Relaxed structures from a DFT study of the gas-phase oxidative addition Ni(CO)3 + Cl2 → NiCl2(CO)3

They can include metastable forms and fragments. Learned potentials proposed many of the starting structures.

A free molecule (3 C, 2 Cl, 1 Ni and 3 O atoms, triplet), relaxed in ωB97X-D3(BJ):
9
pbc="F F F"
Ni 0.171 0.048 0.264
C 1.994 -0.796 -0.498
O 3.01 -1.202 -0.749
C -0.923 -0.262 -1.426
O -1.525 -0.436 -2.357
C -1.417 0.961 1.388
O -2.139 1.452 2.095
Cl -0.185 -1.848 1.388
Cl 1.015 2.083 -0.106
